Calculated properties

CuRhSnS4 (Imma, No. 74), (001) facet, Cu termination above Rh2S4, from the bulk band edges by r2SCAN -> ionization potential 5.45 eV
CoAlGa (26.7% Ga) (Pm-3m, No. 221), random-alloy phase by r2SCAN -> average sphere-integrated spin moment magnitude per Co atom 0.65 μ_B